| compound | case | theory | remark | core-level C 1s binding-energy shift (relative to C bonded to H, 2 C and Sc in gaseous ScCp3) [eV] |
|---|---|---|---|---|
| α-cristobalite SiO2(101) with 4.9 single silanols per nm² | C atom (in C10H10O3Sc; bonded to H, 2 C and Sc; C-C 1.41 to 1.42 Å, C-Sc 2.45 Å; one of 5 alike) of the adsorbed product of the step O-Sc(C5H5)2* + O3 → O-Sc(C5H5)(C5H5O3)* (earlier: ScCp3 binds at O-H and loses Cp as CpH), coverage 0.61 per nm² | HSE06 ΔSCF on r2SCAN+rVV10 geometries | not checked against measurements; the product may have lower forms | 0.16 |